We ran HSE06 ΔSCF on r²SCAN+rVV10 geometries on a surface Zr atom (bonded to 6 O, and to As of the adsorbate; 1.6 Å below the adsorbate-free surface's top heavy atom) beside intact adsorbed AsH3 on hydroxylated monoclinic ZrO2(-111) surface (4.5 bridging OH/nm²) (0.75 nm⁻² coverage) (remark: its lab check passed, but had no case like this; its calibration, in a metal, may not carry over; less sure for a transition metal in a compound) and found that its Zr 3d5/2 binding energy (referenced to the vacuum level of the adsorbate-free surface, calibrated to one measured line) is 185.84 eV.
When a Zr atom (in Cl3Zr; bonded to 3 Cl, and to 3 N of the surface) of the adsorbed product of the step N-H* + ZrCl4 → N-ZrCl3* + HCl on TiN(111), with a full layer of NH in the places of the next N (coverage 1.08 per nm²) is calculated with PBEsol ΔSCF on r²SCAN+rVV10 geometries (remark: its lab check passed, but had no case like this; an idealized termination; its calibration, in a metal, may not carry over; the product may have lower forms; less sure for a transition metal in a compound), the EB(Zr 3d5/2) (EF = 0, calibrated to one experimental line) is 180.79 eV.
We ran r²SCAN ΔSCF on r²SCAN+rVV10 geometries on a Zr atom (in C6H17N2OZr; bonded to 2 N and O, and to 2 O of the surface) of the adsorbed product of the step O-Zr(NEtMe)3* + H2O → O-Zr(NEtMe)2(OH)* + HNEtMe (earlier: Zr(NEtMe)4 binds at O-H and loses NEtMe as HNEtMe) on hydroxylated hexagonal La2O3(0001) surface at a coverage of 10.0 OH nm⁻² (0.83 nm⁻² coverage) (remark: its lab check passed, but had no case like this; one of several forms of this termination; the surface is metastable, as it has a lower form; its calibration, in a metal, may not carry over; the product may have lower forms; a little less sure, as it converged slowly; less sure for a transition metal in a compound) and found that its Zr 3d5/2 binding energy (referenced to the vacuum level of the adsorbate-free surface, calibrated to one measured line) is 184.42 eV.
We ran r²SCAN ΔSCF on r²SCAN+rVV10 geometries on a Zr atom (bonded to 4 N, and to N of the surface) of intact adsorbed Zr(NEtMe)4 on TaN(100) (cubic, clean, distorted) (0.65 nm⁻² coverage) (remark: its lab check passed, but had no case like this; the thin slab distorts; the surface is metastable, as it has a lower form; the slab is probably too thin, so it may be 0.4 eV off; its calibration, in a metal, may not carry over; less sure for a transition metal in a compound) and found that its EB(Zr 3d5/2) (EF = 0, calibrated to one experimental line) is 180.53 eV.
We ran RPBE ΔSCF on r²SCAN+rVV10 geometries on a Zr atom (bonded to 4 N, and to 2 Ru of the surface) of intact adsorbed Zr(NEtMe)4 on bare (0001)-oriented ruthenium surface (0.63 nm⁻² coverage) (remark: its lab check passed, but had no case like this; its calibration, in a metal, may not carry over; less sure for a transition metal in a compound) and found that its EB(Zr 3d5/2) (EF = 0, calibrated to one experimental line) is 179.87 eV.
When a Zr atom (in Cl3Zr; bonded to 3 Cl, and to 2 O of the surface) of reacted ZrCl4 (split into Cl3Zr (on Al and O) and Cl (on Al)) on pristine am-Al2O3 surface (0.90 nm⁻² coverage) is calculated with r²SCAN ΔSCF on r²SCAN+rVV10 geometries (remark: its lab check passed, but had no case like this; one small patch, and a learned potential made the glass; its calibration, in a metal, may not carry over; other products may be lower; less sure for a transition metal in a compound), the Zr 3d5/2 binding energy (referenced to the vacuum level of the adsorbate-free surface, calibrated to one measured line) is 188.69 eV.
We ran PBEsol ΔSCF on r²SCAN+rVV10 geometries on a Zr atom (in C9H17N2O3Zr; bonded to 2 N and 3 C, and to O of the surface) of the adsorbed product of the step O-Zr(C5H5)(NMe2)2* + O3 → O-Zr(NMe2)2(C5H5O3)* (earlier: ZrCp(NMe2)3 binds at O-H and loses NMe2 as HNMe2) on silanol-terminated SiO2 (α-cristobalite, (101) face) with 4.9 single ≡Si–OH sites per nm² (0.61 nm⁻² coverage) (remark: its lab check passed, but had no case like this; its calibration, in a metal, may not carry over; the product may have lower forms; less sure for a transition metal in a compound) and found that its Zr 3d5/2 binding energy (referenced to the vacuum level of the adsorbate-free surface, calibrated to one measured line) is 185.85 eV.